Computed values

crystal & space group & method & net magnetic moment [μB per atom] \\
\hline
tetragonal LaVO4 & I41/amd & hybrid DFT (HSE06) & 0.0 \\